r2SCAN+rVV10 predicts that the reaction HfCp(NMe2)3 → C11H22HfN3* + H* (by C-H scission; HfCp(NMe2)3 = (cyclopentadienyl)tris(dimethylamido)hafnium) at a full inhibitor layer of benzenethiol (bound by PhSH → C6H5S* + ½ H2; 5.4 per nm²), less one molecule per cell, on clean Cu(111) (1.48 nm² cell) (remark: a surface atom is drawn up, over an unknown barrier; an unconfirmed saddle) has a Bader net atomic charge of the reacting Cu at the saddle point of 0.36 e, a Bader net atomic charge of the reacting C at the saddle point of 0.65 e and a Bader net atomic charge of the reacting H at the saddle point of -0.30 e.